crystal & system & theory & mean distance moved by the anions relative to the cations [Å] & path-averaged dynamical charge of the anion [e] \\
\hline
Pca2₁ ZrO$_2$ with 3.12% Be on cation sites, compensated by vacancies on 1.56% of O sites & (111) layer under equibiaxial strain of +2%, one Zr$_{31}$BeO$_{63}$ special quasi-random cell, domain-wall-free switching through Pbcm with oxygen displaced across the cation layers & r2SCAN+rVV10 & 0.825 & -2.03 \\